Q: What does r2SCAN give for a (10-10) slab of CuGaMn in P-62m (slab thickness = 14.1 Å)?
A: The mean density of states in a window of roughly ±0.2 eV centred on E_F is 0.447 states/eV per atom, the spin polarization ratio near the Fermi energy is -33.43 % and the maximum local spin moment is 4.080 Bohr magnetons.

Task: estimate the r2SCAN result for a (11-20) slab of As2AuBa2Cu in P-6m2 (slab thickness = 11.0 Å).
Answer: mean nearest-neighbor separation 2.724 Å, vertical distance between the film's topmost and bottommost nuclei 9.448 Å and minimum interatomic distance 2.366 Å

Task: estimate the SCAN+rVV10 result for a neutral O vacancy (site 1 of 4) in CaPbTi2O6 in Amm2 (30-atom cell, from the pure elements) (remark: doubtful: it includes the strain energy of another functional's geometry).
Answer: defect formation energy 6.25 eV

Q: What does PBEsol give for TaMoSi in Ima2 (remark: without LO-TO splitting)?
A: The highest Γ-point phonon frequency is 454 1/cm.

Task: estimate the HSEsol result for a Pb dopant on an In site in GeI3In in Cmcm (site fraction 1/6) (remark: doubtful).
Answer: total magnetic moment per cell 1 Bohr magnetons

Task: estimate the HSE06+D3 result for a 2D slab of Ga2SSe in Cm (2L) (remark: doubtful).
Answer: IP 6.15 eV

Task: estimate the M11-L result for Ti4C2SSe in P-6m2.
Answer: mean density of states in a window of roughly ±0.4 eV centred on E_F 0.379 states/eV per atom

Task: estimate the HSE06 result for a (11-20) slab of LaLuO3 in P63/mmc (slab thickness = 7.6 Å).
Answer: mean nearest-neighbor separation 2.168 Å, vertical distance between the film's topmost and bottommost nuclei 5.760 Å and minimum interatomic distance 2.036 Å